Simulation summary

With PBEsol, we obtain for As_Si in tetragonal GaNi4Ir2Si (P-4m2, tetragonal) (1 of 4 replaced) a DOS near EF (about ±0.4 eV) of 1.037 states/eV per atom, a spin polarisation of the electronic states near the Fermi level of -17.73 %, a net magnetic moment of the simulation cell (spin only) of 5.32 μB and a largest atomic spin magnetic moment of 0.435 μB.
Calculations on cubic AlCoRuTi(110) (F-43m, cubic) (d_slab = 8.3 Å) with LDA yield a DOS near EF (about ±0.2 eV) of 0.571 states/eV per atom.
Calculations on cubic CuMoTi2(110) (Fm-3m, cubic) (d_slab = 8.7 Å) with PBEsol yield an E_vac − EF of 4.46 eV.
Experimentally, FeTa3S6 (P6322) has a = 5.739, c = 12.289 Å (ordered 2s-NbS2 superstructure, X-ray powder diffraction). With PBEsol, we obtain for hexagonal FeTa3S6 (P6_322, hexagonal) a cell length a of 5.662 Å and a c lattice constant of 11.44 Å.
Calculations on Gd2Co2BC3 (P1) with r2SCAN (remark: doubtful) yield a net magnetic moment μ of 1.66 Bohr magnetons per atom.
With HSE06, we obtain for a (11-20) film of K2CuCoH6 (about 11 Å thick (on the ordered crystal's own axes), with Br for the outermost H) a VBM depth below vacuum of 6.46 eV.
Calculations on tetragonal Y3Te2Se(100) (I4/mmm, tetragonal) (d_slab = 8.4 Å) with PBEsol yield an E_vac − EF of 3.21 eV.
Calculations on In_Pd (q = 0) (site 4 of 4) in tetragonal In2Pd9Sb (P4/mmm, tetragonal) (24-site supercell, all Δμ = 0 relative to the elemental phases) with r²SCAN+D3(BJ) yield a defect formation energy of -0.34 eV.